Computed values

formula; symmetry; case; theory; result; observed
TaMoSeTe₃; -; 2D form; rev-vdW-DF2; DOS near EF (about ±0.2 eV) 0.776 states/eV per atom; -
Zn₂SeTe; P3m1; ε_biax = +0.75% in the (112̄0) plane; revPBE; calculated smallest valence-to-conduction band gap at the same k-point 0.479 eV; unstrained ZnSe0.5Te0.5 (alloy, F-43m): band gap = 2.12 eV